DFT results

Ti8C3N2 (space group C2/m, no. 12) | DFT (r2SCAN) | ΔE_f -1.18 eV per atom
AlCrRh2 (space group Fm-3m, no. 225) | DFT (r2SCAN) | ΔE_f -0.65 eV per atom
Ba5Ge2Te2 (space group Cmce, no. 64) | r2SCAN+rVV10 | ΔE_f -1.34 eV per atom
MoCoGa (space group F-43m) | DFT (r2SCAN) | ΔE_f -0.08 eV per atom
WHfSi (space group Pnma, no. 62) | DFT (r2SCAN) | ΔE_f -0.65 eV per atom
FeCoNiPt (space group Pmmm) | DFT (r2SCAN) | ΔE_f -0.22 eV per atom
V2MgO4 (space group P1, no. 1) | r2SCAN+U | ΔE_f -2.65 eV per atom
Ga4Ag3MgSr2 (space group P-4m2, no. 115) | DFT (r2SCAN) | ΔE_f -0.31 eV per atom
C4H4CuN4O6 (space group Pmna, no. 53) | r2SCAN+rVV10 | ΔE_f -0.22 eV per atom
In3IrNa (space group Cmmm, no. 65) | DFT (r2SCAN) | ΔE_f -0.25 eV per atom
SrTlLiF6 (space group P312, no. 149) | DFT (r2SCAN) | ΔE_f -2.98 eV per atom
mullite-type Mn2PrO5 | r2SCAN+U | ΔE_f -2.60 eV per atom